{"formula": "Cs₃RbIr₂Cl₂Br₁₀", "sg": "Pmm2", "xc": "PBEsol", "energy of formation [eV/atom]": -1.17}
{"formula": "SrCaCu₂Cl₈", "sg": "I422", "xc": "vdW-DF2", "remark": "doubtful: it includes the strain energy of another functional's geometry", "energy of formation [eV/atom]": -1.70}
{"formula": "FePt₂Ni", "sg": "I4̄m2", "xc": "PBEsol", "energy of formation [eV/atom]": -0.14}
{"formula": "Nb₄CrN₅", "sg": "I4/m", "xc": "PBEsol", "energy of formation [eV/atom]": -1.05}
{"formula": "Pt₃TeSe₅", "sg": "R3", "xc": "r²SCAN+rVV10", "remark": "doubtful: it includes the strain energy of another functional's geometry", "energy of formation [eV/atom]": -0.44}
{"formula": "Pt₅Sn₂", "sg": "P4/mmm", "xc": "SG4", "energy of formation [eV/atom]": -0.39}
{"formula": "HfZrN", "sg": "P3m1", "xc": "OFR2", "remark": "doubtful: it includes the strain energy of another functional's geometry", "energy of formation [eV/atom]": -1.39}
{"formula": "Ta₄Co₅", "sg": "I4/mmm", "xc": "HSE06", "remark": "doubtful: it includes the strain energy of another functional's geometry", "energy of formation [eV/atom]": 0.20}
{"formula": "SrAu5Zn", "sg": "I-4m2", "xc": "HSE06", "remark": "doubtful: it includes the strain energy of another functional's geometry", "energy of formation [eV/atom]": -0.41}
{"formula": "Sc2In2GaN5", "sg": "Immm", "xc": "SevenNet-l3i5 (machine-learned potential)", "energy of formation [eV/atom]": -0.64}
{"formula": "Ir2Cu2S3O3", "sg": "Cm", "xc": "PBEsol", "energy of formation [eV/atom]": -0.41}
{"formula": "Tl₃PO₄", "sg": "P6₃", "xc": "LDA", "remark": "doubtful: it includes the strain energy of another functional's geometry", "energy of formation [eV/atom]": -1.66}